First-principles data

When O on N's site near the interface of SiO2 on Si3N4 (2.4 Å into the amorphous Si3N4 from interface 2, at a site bonded to 3 Si) is calculated with TASK (remark: one site in one model; shallow levels aren't counted), the stable charge across the gap of amorphous Si3N4 is 1 e.